We ran r2SCAN on orthorhombic NbCaO3 and found that its shear modulus μ is 80 GPa and its Young's modulus is 210 GPa. We ran r2SCAN on Be2CaN2 (I4/mcm, #140) and found that its shear modulus μ is 70 GPa and its Young's modulus is 176 GPa. When Ta3TiSr4O12 (P4/mmm, #123) is calculated with r2SCAN, the shear modulus μ is 98 GPa and the Young's modulus is 251 GPa. When TiOS (P2_13, #198) is calculated with r2SCAN+rVV10, the shear modulus μ is 66 GPa and the Young's modulus is 175 GPa. We ran r2SCAN+rVV10 on NbSbO4 (Pna2_1, #33) and found that its shear modulus μ is 50 GPa and its Young's modulus is 125 GPa. When RuBa2O5 (I4mm, #107) is calculated with r2SCAN, the shear modulus μ is 22 GPa and the Young's modulus is 59 GPa. When Sc2Se (P-3m1, #164) is calculated with r2SCAN, the shear modulus μ is 40 GPa and the Young's modulus is 101 GPa. When In3CuP2Te2 (P-4m2, #115) is calculated with r2SCAN+rVV10, the shear modulus μ is 27 GPa and the Young's modulus is 70 GPa. When CoNi2Ga2Ge (Amm2) is calculated with PBEsol, the shear modulus μ is 88 GPa and the Young's modulus is 223 GPa. When LiCl (F-43m) is calculated with r2SCAN, the shear modulus μ is 9 GPa and the Young's modulus is 25 GPa. Measurements on LiCl (NaCl structure, Fm-3m) find a Young's modulus of 47.97 GPa (polycrystal, 298 K, Voigt-Reuss-Hill average of single-crystal constants, from single-crystal elastic constants). Measurements on LiCl (rock salt, Fm-3m) find a shear modulus of 20.04 GPa (300 K, Hill average of measured single-crystal constants, ultrasonic pulse). We ran r2SCAN on AlIrRuTi (F-43m, #216) and found that its shear modulus μ is 149 GPa and its Young's modulus is 372 GPa. When Zn3Te2Se (Cc) is calculated with r2SCAN+rVV10, the shear modulus μ is 27 GPa and the Young's modulus is 69 GPa. When Nb7O12F9 (R-3) is calculated with r2SCAN, the shear modulus μ is 64 GPa and the Young's modulus is 164 GPa. We ran r2SCAN on BiLaO4 (Cmc2_1, #36) and found that its shear modulus μ is 53 GPa and its Young's modulus is 136 GPa. We ran r2SCAN on AlZnP2N5 (Cm, #8) and found that its shear modulus μ is 82 GPa and its Young's modulus is 210 GPa. When Ti3Li2N4 (R-3m, #166) is calculated with r2SCAN, the shear modulus μ is 150 GPa and the Young's modulus is 351 GPa.